Simulation summary

- (100) monoclinic Bi2KO4Rb surface (C2), 13.1 Å thick film: HISS+SOC computed band gap 3.41 eV
- tetragonal InMg12Sn3 (P4/mmm), neutral magnesium monovacancy (site 5 of 5), pure-element reservoirs, 32-atom supercell: DFT-PBEsol (remark: doubtful) defect formation energy 0.68 eV
- triclinic CuF11NaZr2 (P-1): LDA+U computed gap between filled and empty levels 3.113 eV
- hexagonal Cr2Mo3N5 (P-6m2), neutral nitrogen monovacancy (next to 6 Cr), pure-element reservoirs, 40-atom supercell: PET-MAD-S 1.6 (machine-learned potential) defect formation energy 1.36 eV
- tetragonal BaNb7O9 (P4/mmm), zirconium dopant on a niobium site (site 3 of 3), 1-in-14 replacement: hybrid DFT (HSE06) substitution energy -0.80 eV
- tetragonal Fe2TaTi5 (P-4m2): hybrid DFT (HSE06) (remark: doubtful: the cell and its end members may not have kept one structure) energy of mixing from Ta3Fe and Ti3Fe in the Pm-3n structure -21.1 meV/atom
- Au2Cu (I4/mmm), (001) surface, 11.0 Å film: AM05 work function 4.92 eV
- monoclinic BiSbSeTe2 (Cm), tin dopant on a bismuth site (next to 3 Se and 3 Te), 1-in-6 replacement: r²SCAN+D3(BJ) lattice constant a 7.350 Å, lattice constant b 4.242 Å, lattice constant c 20.27 Å, mean distance from the doped site to its 6 nearest neighbours 2.990 Å, change in volume per atom -1.092 %
- Ta2Mo2S7Te (P3m1), neutral Mo vacancy (site 2 of 2), 36-atom cell: r²SCAN+D3(BJ) mean outward shift of the defect site's first shell of neighbours 0.043 Å, largest shift of a host atom 0.329 Å
- orthorhombic Br7CsLuY (Amm2): DFT-PBEsol volume 34.4 Å³ per atom
- orthorhombic Cs2SiZn (Cmcm), neutral copper in an interstitial position, pure-element reservoirs, 32-atom supercell: DFT (r2SCAN) defect formation energy 1.47 eV
- (100) orthorhombic Ba2Bi2Mg surface (Cmc21), 5.0 Å thick film: DFT (r2SCAN) surface energy 0.54 J/m²
- tetragonal Al2AuZr2 (P4/mbm), platinum dopant on a gold site, 1-in-8 replacement: hybrid DFT (HSE06) density of states within about 0.4 eV of the Fermi level 0.291 states/eV per atom
- HfSTe (P-3m1), Bi substituting for Te, 1 in 8: rVV10 density of states within about 0.4 eV of the Fermi level 0.348 states/eV per atom
- tetragonal CuNi3P4Sr2 (P-4m2): DFT-PBEsol density of states within about 0.4 eV of the Fermi level 0.457 states/eV per atom
- (11-20) trigonal Al2Au2BaMg surface (P-3m1), 9.0 Å thick film: DFT (r2SCAN) surface energy 0.86 J/m²